Calculated properties

- SrCaIr2O6 (Amm2), 1 + 1 superlattice: DFT-r2SCAN mean distance from Sr to its 8 nearest neighbours 2.541 Å